{"formula": "Cs1 Fe1 Se3 Ti1", "sg": "P21/m, monoclinic", "xc": "r2SCAN+rVV10", "Cs 5p orbital occupancy per atom": 6.0, "occupied Cs 5p band centre relative to E_F [eV]": -9.54, "Fe 3d orbital occupancy per atom": 6.5, "occupied Fe 3d band centre relative to E_F [eV]": -3.28, "Ti 3d orbital occupancy per atom": 2.7, "occupied Ti 3d band centre relative to E_F [eV]": -2.70}